RPBE gives tantalum nitride (P$\bar{6}$m2) (WC-type structure, in tension along [10-10], other stresses relaxed) (remark: not checked against measurements) a nominal tensile strain at the stress maximum of 18.8 %.
RPBE at r2SCAN's lattice gives $\mathrm{Sc_{Si}}$–$\mathrm{C_{i}}$ in 4H-silicon carbide (4H polytype, charge +1, Cs symmetry) a bond length r(C–C) in the defect center of 1.280 Å.
HSE06 on r2SCAN geometries predicts that a Ga atom (bonded to 5 O at 1.84 to 2.26 Å) in a-InGaZnO$_4$ at a low density of 5.53 g/cm³ (defect-free, quenched sample 8) (remark: such values missed their lab check; a learned potential made the glass) has a ⁷¹Ga quadrupole coupling constant (C_Q) of -14.7 MHz.
ωB97X-D3(BJ) gives the reactant complex of the gas-phase abstraction Ru(cymene)(tmm) + H → Ru(cyclo[C(CH(CH3)2)CHCHC(CH2)CHCH])(tmm) + H2 (doublet; cymene: p-cymene, tmm: trimethylenemethane) a scissile C–H bond distance of 1.10 Å, a Mayer bond order of the C–H bond broken in the reaction of 0.96, an interatomic distance for the H-H bond made in the reaction of 5.30 Å and a Mayer bond index for the H-H bond formed by the reaction of 0.00.
B2GP-PLYP-D3(BJ)//ωB97X-D3(BJ) predicts that the gas-phase dissociative electron attachment e⁻ + SiH(OEt)2 → Si(OEt)2 + H⁻ (remark: not checked against measurements) has a 0 K thermochemical threshold energy of 1.19 eV.
scalar-relativistic r2SCAN gives an isolated F⁰–Na⁰ atom pair (lowest electronic state found, positive if the Na end is positive) a μ(R = 0.1 Å) of 1.73 D, a μ(R = 0.125 Å) of 1.06 D, a μ(R = 0.15 Å) of -0.40 D, a μ(R = 0.2 Å) of -0.63 D, a μ(R = 0.25 Å) of -0.68 D and a μ(R = 0.3 Å) of -0.49 D.
non-spin-polarized r2SCAN+rVV10//rev-vdW-DF2 in VASP predicts that OH* dissociation to H* and O* on the Mo(321) surface (remark: the same calculation in rev-vdW-DF2 missed its lab check; these minima needn't be the lowest) has an intrinsic forward barrier from the minimum immediately before the transition state of 0.890 eV and a reverse barrier from the local minimum just after the transition state of 1.309 eV.
r2SCAN gives $\mathrm{Al_{Zr}}$–$\mathrm{H_{i}}$ in ordered Hf$_{0.5}$Zr$_{0.5}$O$_2$ (Pc) (polar orthorhombic phase, Hf and Zr in alternate (001) planes, charge -2, atom: Al with 6 O at 1.91 to 2.07 Å, part of the defect) a ground-state q$_{Bader}$(Al) of 2.52 e.
LAK ΔSCF on r2SCAN geometries gives an O atom (neighbours Ga at 1.78 Å (which has 4 O), Ga at 1.85 Å (4 O), In at 2.16 Å (6 O); 2.92 Å from the defect) at an O vacancy (charge +2; the missing O was bonded to 1 In and 2 Ga; nearest metals Ga at 2.6 Å, In at 2.7 Å, Ga at 2.8 Å, Zn at 3.3 Å and Ga at 3.3 Å) in amorphous In-Ga-Zn oxide (In:Ga:Zn = 2:1:2) (remark: not checked against measurements; a learned potential made the glass; without the cell's charged background, about 0.2 eV higher per unit of positive charge) an O 1s core-level binding energy shift relative to the O average in the defect-free film of 0.42 eV.
transition-state theory on rev-vdW-DF2//r2SCAN+rVV10 predicts that the reaction P (second layer) + Si (top layer) → P (top layer) + Si (second layer) (direct exchange between the top two layers; the two bonded atoms swap places directly, with no adatom or vacancy to help) on bare Si(001)-(2×1) surface, biaxial strain +1.5% (2.44 nm² cell) (remark: not checked against measurements; a bare dimer is flat rather than buckled in some state; a higher saddle may lie on the way; its electronic state is in doubt; on this stretched face a flat dimer may be lower) has a log₁₀ of the first-order rate constant for barrier crossing at 400 °C, in s⁻¹ of 3.2, a log₁₀ of the first-order rate constant for barrier crossing at 600 °C, in s⁻¹ of 5.5, a log₁₀ of the first-order rate constant for barrier crossing at 800 °C, in s⁻¹ of 6.9 and a log₁₀ of the first-order rate constant for barrier crossing at 1000 °C, in s⁻¹ of 7.9.
HSE06 at r2SCAN's lattice gives $\mathrm{C_{Si}}$–$\mathrm{F_{O}}$ in low quartz (silica) (charge 0, C1 symmetry, local vibrational mode: the 3rd highest of 4, in a phonon gap) (remark: its lab check passed, but had no case like this; may lie within the host's longitudinal optical band) a harmonic vibrational frequency of 922 cm⁻¹.
LAK on r2SCAN geometries gives an O atom (bonded to 2 In and 1 Zn; 3.98 Å from the defect) at an O vacancy holding one H (charge -1; as H on metal; the missing O was bonded to 3 In; nearest metals In at 1.5 Å, In at 2.1 Å, In at 2.4 Å, Zn at 2.4 Å and In at 3.6 Å) in a-In-Zn-O (cation ratio In:Zn = 2:1) (remark: such values missed their lab check; a learned potential made the glass; it may ionize in a larger cell; metals trap two of the electrons, and in HSE06 such forms are almost never as stable as charge +1; includes a lasting rearrangement of the glass) a C_Q(¹⁷O) of -3.55 MHz.